Computed values

formula  space group  case  functional  remark  density of states within about 0.4 eV of the Fermi level [states/eV per atom]
Zr2Ti6Si7Ge  Cm  neutral Si vacancy (site 2 of 5), 32-atom cell  r2SCAN+SOC  -  0.505
L10 AuCu  P4/mmm  Sc substituting for Cu, 1 in 16  DFT (PBEsol)  doubtful: it relaxed to a cell whose proportions differ from the given one's by over 8%  0.322
Cu6In2SnSb  Pmm2  -  optB86b-vdW  -  0.311
Sr3MgP  Pm-3m  -  MN15-L  -  0.943